DFT results

formula, space group, system, functional, net μ_spin per cell [μ_B], maximum local spin moment [μ_B]
Cd2Mn3O8, P63mc, "F substituting for O (next to 3 Mn), 1 in 16", PBEsol+U, 19, 3.853